Simulation summary

MACE-MPA-0 (machine-learned potential) run on tetragonal RbLaSn2O6 (space group P4/mmm, #123) finished: Voigt–Reuss–Hill shear modulus = 83.69 GPa, E_Hill = 209.7 GPa, elastic modulus C11 = 255.8 GPa, elastic modulus C12 = 74.16 GPa, elastic modulus C13 = 84.51 GPa, elastic modulus C33 = 276.8 GPa
DFT (LDA) run on tetragonal NbAs (space group I4_1md, #109), on the lattice of NbP finished: Voigt–Reuss–Hill shear modulus = 112.8 GPa, E_Hill = 298.3 GPa, elastic modulus C11 = 434.3 GPa, elastic modulus C12 = 254.3 GPa, elastic modulus C13 = 212.6 GPa, elastic modulus C33 = 338.1 GPa
PET-OMat-S+D3(BJ) (machine-learned potential) run on MgZn2S2Se (space group P3m1) finished: Voigt–Reuss–Hill shear modulus = 23.88 GPa, E_Hill = 63.85 GPa, elastic modulus C11 = 106.3 GPa, elastic modulus C12 = 48.03 GPa, elastic modulus C13 = 40.74 GPa, elastic modulus C33 = 115.0 GPa
GFN1-xTB (tight binding) run on Al6P5As (space group Cm) finished: Voigt–Reuss–Hill shear modulus = 36.60 GPa, E_Hill = 93.40 GPa, Poisson's ratio ν_H in the Hill approximation = 0.276, empirically predicted hardness H_V = 5.527 GPa, longitudinal sound velocity v_l (polycrystalline) = 6.842 km s⁻¹, transverse acoustic velocity v_T in polycrystalline form = 3.807 km s⁻¹